DFT results

We ran LDA on Re$_2$W$_2$Se$_7$Te (Pm, no. 6) (remark: doubtful: it includes the strain energy of another functional's geometry) and found that its E$_{form}$ is -0.4 eV per atom.
We ran PBE on Ni$_2$CoTa$_3$C (Fd-3m, no. 227) and found that its calculated gap between occupied and unoccupied bands at the sampled k-points (may overestimate the band gap, reported as 0 below 0.1 eV) is 0.00 eV.
We ran PBEsol on Fe$_4$TiY (F-43m, no. 216) (remark: doubtful) and found that its magnetic moment per atom is 1.0 μB per atom.
When an ultrathin sheet of ZnCd$_2$Cl$_6$ (+1.2% biaxial strain in its plane) is calculated with WC (remark: without LO-TO splitting), the highest optical phonon frequency at Γ is 256 cm^-1.
When LuScMn2O6 (P-3m1) is calculated with PBEsol, the cell parameter a is 3.407 Å, the lattice constant c is 11.24 Å, the mass density is 6.255 g cm⁻³ and the average distance from each atom to its closest neighbor is 1.955 Å.
We ran PBEsol on B2 MoW (remark: doubtful) and found that its average electron speed at the Fermi level is 5.728 10⁵ m/s.
When Pt$_3$TiSSe$_7$ (Pm, no. 6) (+0.8% uniaxial strain along [010]) is calculated with r²SCAN+D3(BJ), the maximum first-shell bond length around titanium is 2.725 Å and the mean strain normal to the load axis is -0.327 %.
We ran revPBE on ZnCuO$_2$ (R3m, no. 160) and found that its mean density of states in a window of roughly ±0.4 eV centred on E$_F$ is 0.698 states/eV per atom and its energy relative to the ordered P-4m2 structure is -15.27 meV atom⁻¹.